Simulation summary

| compound | system | method | remark | relative Gibbs energy of the pre-reactive complex (25 °C, separated reactants as zero) [kJ mol⁻¹] | Gibbs free energy difference ΔG at 25 °C of transition state 1 (Si-O formation accompanied by H transfer) with respect to the sum of the isolated reactants [kJ mol⁻¹] | free energy of INT1 (bond still intact) relative to isolated reactants at 25 °C [kJ mol⁻¹] | Gibbs free energy of the second intermediate (bond cleaved, nothing in its place) relative to the separated reactants at 25 °C [kJ mol⁻¹] | Gibbs energy of the third transition state relative to the separated reactants (Ge-O forms, O-O breaks and H transfer, 25 °C) [kJ/mol] | Gibbs free energy change from the separated reactants to the product complex at 25 °C [kJ mol⁻¹] |
|---|---|---|---|---|---|---|---|---|---|
| Ge-Si bond oxidation in SiGe (modeled as a Ge(SiH3)F2-SiH3 cluster) by peracetic acid (PAA) in aqueous solution | stepwise oxidation mechanism, 3 additional explicit waters, etchant concentration 1 mol/L | LC-ωPBE-D3(BJ)/SMD//B3LYP-D4 | this method missed its lab check | 22.5 | 54.6 | 53.5 | 57.6 | 94.9 | -430.9 |